## Ca2InPN4 [Pmn21]
DFT (PBEsol) results
heat of formation: -0.80 eV atom⁻¹

## In6WO12 [R-3], -3.6% uniaxial strain along [0001]
hybrid DFT (HSE06) results
calculated electronic band gap: 3.84 eV